First-principles data

cubic HfCu3S4 (P-43m, #215) by DFT-PBEsol → bulk modulus K 37 GPa
trigonal Fe2Al (P-3m1, #164) by r2SCAN+SOC → average DOS within approximately ±0.4 eV of the Fermi level 0.386 states/eV per atom, highest spin moment of any atom 2.510 μ_B, magnitude of the largest atomic orbital magnetic moment 0.043 μ_B
Ti3Si3Mo2Ru4 (I4/mmm) by hybrid DFT (HSE06) → E_f -0.8 eV per atom
monoclinic PdPtNi2Te8 (C2/m, #12) by DFT (LDA) → average DOS within approximately ±0.4 eV of the Fermi level 0.520 states/eV per atom